Crystal & Space group & Functional & Result \\
\hline
tetragonal ZnRhTi2 & P4/mmm, no. 123 & r2SCAN & plasma energy ħω_p 4.13 eV; square root of the mean-square Fermi velocity 3.55 ×10⁵ m/s; resistivity–mean free path product (ρλ) 10.7 ×10⁻¹⁶ Ω m²; lowest Drude plasma frequency 3.27 eV; ω_p,max 4.50 eV; ρ × λ (best axis) 9.48 ×10⁻¹⁶ Ω m² \\
orthorhombic RhZrB4 & Pbam, no. 55 & r2SCAN & product of resistivity and electron mean free path along the least favourable axis 30.5 ×10⁻¹⁶ Ω m² \\